First-principles data

[r2SCAN+rVV10] orthorhombic NdSb₂ (neodymium diantimonide) (Cmce): 5d orbital population per Nd atom (occupied states) = 2.2, barycentre of the filled part of the Nd 5d band referenced to the Fermi energy = -2.27 eV, 5s orbital population per Sb atom (occupied states) = 1.6, barycentre of the filled part of the Sb 5s band referenced to the Fermi energy = -9.04 eV, 5p orbital population per Sb atom (occupied states) = 3.4, barycentre of the filled part of the Sb 5p band referenced to the Fermi energy = -2.38 eV
[r2SCAN meta-GGA] monoclinic SrY₅S₆ (C2/m): 4d orbital population per Y atom (occupied states) = 2.2, 3p orbital population per S atom (occupied states) = 4.8, barycentre of the filled part of the S 3p band referenced to the Fermi energy = -5.39 eV
[r2SCAN+rVV10] AgSb2TeS3 (R-3m): 4d orbital population per Ag atom (occupied states) = 9.8, barycentre of the filled part of the Ag 4d band referenced to the Fermi energy = -4.01 eV, 5s orbital population per Sb atom (occupied states) = 1.9, barycentre of the filled part of the Sb 5s band referenced to the Fermi energy = -8.68 eV, 5p orbital population per Sb atom (occupied states) = 2.4, 5s orbital population per Te atom (occupied states) = 1.9
[r2SCAN meta-GGA] tetragonal TiFePd₂ (P4/mmm): 3d orbital population per Ti atom (occupied states) = 2.8, barycentre of the filled part of the Ti 3d band referenced to the Fermi energy = -2.37 eV, 3d orbital population per Fe atom (occupied states) = 6.6, barycentre of the filled part of the Fe 3d band referenced to the Fermi energy = -2.95 eV, 4d orbital population per Pd atom (occupied states) = 9.3, barycentre of the filled part of the Pd 4d band referenced to the Fermi energy = -3.91 eV
[r2SCAN meta-GGA] cubic BaZn₄Sn₁₂ (Im3̄): 5p orbital population per Sn atom (occupied states) = 2.8, barycentre of the filled part of the Sn 5p band referenced to the Fermi energy = -2.77 eV
[r2SCAN meta-GGA] Mg4In3Sn (Pmma): 5s orbital population per In atom (occupied states) = 1.5, barycentre of the filled part of the In 5s band referenced to the Fermi energy = -5.37 eV, 5p orbital population per In atom (occupied states) = 2.7, barycentre of the filled part of the In 5p band referenced to the Fermi energy = -3.07 eV, 5s orbital population per Sn atom (occupied states) = 1.7, barycentre of the filled part of the Sn 5s band referenced to the Fermi energy = -7.15 eV
[r2SCAN meta-GGA] orthorhombic Ta₃SiC (Cmcm): 5d orbital population per Ta atom (occupied states) = 4.0, barycentre of the filled part of the Ta 5d band referenced to the Fermi energy = -3.39 eV, 3p orbital population per Si atom (occupied states) = 2.9, barycentre of the filled part of the Si 3p band referenced to the Fermi energy = -4.27 eV, 2p orbital population per C atom (occupied states) = 3.3, barycentre of the filled part of the C 2p band referenced to the Fermi energy = -4.94 eV
[r2SCAN+rVV10] tetragonal CaZnSb₂ (I4/mmm): 3d orbital population per Zn atom (occupied states) = 10, barycentre of the filled part of the Zn 3d band referenced to the Fermi energy = -8.01 eV, 5s orbital population per Sb atom (occupied states) = 1.8, barycentre of the filled part of the Sb 5s band referenced to the Fermi energy = -9.42 eV, 5p orbital population per Sb atom (occupied states) = 4.2, barycentre of the filled part of the Sb 5p band referenced to the Fermi energy = -2.84 eV
[r2SCAN meta-GGA] La3Co7C2 (R-3m): 2p orbital population per C atom (occupied states) = 3.4, barycentre of the filled part of the C 2p band referenced to the Fermi energy = -5.19 eV
[r2SCAN meta-GGA] tetragonal Cu₅SiSb (P4/mmm): 3d orbital population per Cu atom (occupied states) = 9.8, barycentre of the filled part of the Cu 3d band referenced to the Fermi energy = -3.51 eV, 3p orbital population per Si atom (occupied states) = 3.6, barycentre of the filled part of the Si 3p band referenced to the Fermi energy = -4.12 eV, 5s orbital population per Sb atom (occupied states) = 1.7, barycentre of the filled part of the Sb 5s band referenced to the Fermi energy = -10.30 eV
[r2SCAN meta-GGA] Sr2Au3In4Bi (P-4m2): 5d orbital population per Au atom (occupied states) = 9.7, barycentre of the filled part of the Au 5d band referenced to the Fermi energy = -4.76 eV, 5s orbital population per In atom (occupied states) = 1.4, barycentre of the filled part of the In 5s band referenced to the Fermi energy = -5.52 eV, 5p orbital population per In atom (occupied states) = 2.4, barycentre of the filled part of the In 5p band referenced to the Fermi energy = -2.82 eV
[r2SCAN meta-GGA] tetragonal Ba₂Zn₃Al₄Si (P4̄m2): 3p orbital population per Si atom (occupied states) = 3.2, barycentre of the filled part of the Si 3p band referenced to the Fermi energy = -3.20 eV
[r2SCAN meta-GGA] tetragonal Ti₁₂ZnGa₃ (P4/mmm): 3d orbital population per Ti atom (occupied states) = 3.0, barycentre of the filled part of the Ti 3d band referenced to the Fermi energy = -1.26 eV, 3d orbital population per Zn atom (occupied states) = 9.9, barycentre of the filled part of the Zn 3d band referenced to the Fermi energy = -7.02 eV, 4s orbital population per Ga atom (occupied states) = 1.2, barycentre of the filled part of the Ga 4s band referenced to the Fermi energy = -7.05 eV
[r2SCAN meta-GGA] orthorhombic La₂Ru (Pnma): 5d orbital population per La atom (occupied states) = 2.0, barycentre of the filled part of the La 5d band referenced to the Fermi energy = -1.71 eV, 4f orbital population per La atom (occupied states) = 0.2, barycentre of the filled part of the La 4f band referenced to the Fermi energy = -1.70 eV, 4d orbital population per Ru atom (occupied states) = 7.4, barycentre of the filled part of the Ru 4d band referenced to the Fermi energy = -1.98 eV
[r2SCAN meta-GGA] tetragonal Ni₇GaSb₂As₂ (I4/mmm): 5s orbital population per Sb atom (occupied states) = 1.8, barycentre of the filled part of the Sb 5s band referenced to the Fermi energy = -9.59 eV, 5p orbital population per Sb atom (occupied states) = 3.3, barycentre of the filled part of the Sb 5p band referenced to the Fermi energy = -3.76 eV, 4s orbital population per As atom (occupied states) = 1.7, barycentre of the filled part of the As 4s band referenced to the Fermi energy = -11.47 eV
[r2SCAN meta-GGA] hexagonal Zr₃Ni₂IrZn₃ (P6̄2m): 4d orbital population per Zr atom (occupied states) = 3.3, barycentre of the filled part of the Zr 4d band referenced to the Fermi energy = -2.30 eV, 3d orbital population per Ni atom (occupied states) = 8.8, barycentre of the filled part of the Ni 3d band referenced to the Fermi energy = -2.25 eV, 5d orbital population per Ir atom (occupied states) = 8.3, barycentre of the filled part of the Ir 5d band referenced to the Fermi energy = -2.89 eV